Computed values

We ran LAK on r²SCAN geometries on an O atom (bonded to 3 In and 1 Zn; 2.66 Å from the defect) at an O vacancy (charge 0; the missing O was bonded to 3 In; nearest metals In at 1.8 Å, In at 2.3 Å, In at 2.3 Å, Ga at 3.6 Å and Zn at 3.6 Å) in amorphous InGaZnO4 of low density (5.53 g/cm³) (remark: such values missed their lab check; a learned potential made the glass) and found that its C_Q(¹⁷O) is 1.86 MHz.